We ran r2SCAN on Cs2Lu2Sn3O10 in C2/m and found that its E_f is -2.38 eV per atom.
When NaMgBi in Pnma is calculated with r2SCAN+rVV10, the E_f is -0.51 eV per atom.
We ran r2SCAN on Bi2WSiO8 in I-4 and found that its E_f is -2.06 eV per atom.
We ran r2SCAN+D4 on rhombohedral (H₃O)GeCl₃ in R3, rhombohedral and found that its E_f is -0.93 eV per atom.
We ran PBEsol on ScTiSi in P4/nmm and found that its E_f is -0.73 eV per atom.
We ran r2SCAN+rVV10 on orthorhombic TaC₂O₄ in Fmmm, orthorhombic and found that its E_f is -1.72 eV per atom.
We ran r2SCAN+rVV10 on orthorhombic Y₃BiO₄Cl₄ in Pmm2, orthorhombic and found that its E_f is -3.01 eV per atom.
When testibiopalladite (PdSbTe) is calculated with r2SCAN, the E_f is -0.38 eV per atom.